Computed values

[TASK] HfSnC6 (space group P63mc, #186): calculated energy band gap = 0.81 eV
[r2SCAN] Ti7N8 (space group Fm-3m, #225): calculated energy band gap = 0.00 eV
[HSE06] KNaSnSi3As6 (space group C2/c, #15): calculated energy band gap = 1.40 eV
[HSE06] Ti2GeO6 (space group Pbcn, #60): calculated energy band gap = 4.03 eV
[r2SCAN+U] Ga2V4O13 (space group C2/m, #12): calculated energy band gap = 1.11 eV
[HSE06] Hg3MoO4 (space group P2/c, #13): calculated energy band gap = 1.53 eV
[r2SCAN] HgCdAs2P2 (space group P41, #76): calculated energy band gap = 0.89 eV
[GW (G0W0 from r2SCAN)] 1T'''-moly disulfide, start: r²SCAN: calculated energy band gap = 0.74 eV